Calculated properties

With r²SCAN, we obtain for hexagonal AlTe in P6₃/mmc, no. 194 an electron-phonon coupling strength calculated with r2SCAN for 0.1 added electrons per atom of 0.85, an α²F-weighted log-average phonon energy from r2SCAN with 0.1 excess electrons per atom of 10.2 meV, a superconducting Tc from an anisotropic r2SCAN calculation with 0.1 extra electrons/atom of 5.8 K and a SC transition temperature (r2SCAN, electron-doped, 0.1 e⁻/atom) of 5.8 K.
With r²SCAN, we obtain for zinc-blende AlAs in F-43m an electron-phonon coupling strength calculated with r2SCAN for 0.1 added electrons per atom of 0.32, an α²F-weighted log-average phonon energy from r2SCAN with 0.1 excess electrons per atom of 18.0 meV, a superconducting Tc from an anisotropic r2SCAN calculation with 0.1 extra electrons/atom of 0.2 K and a SC transition temperature (r2SCAN, electron-doped, 0.1 e⁻/atom) of 0.1 K.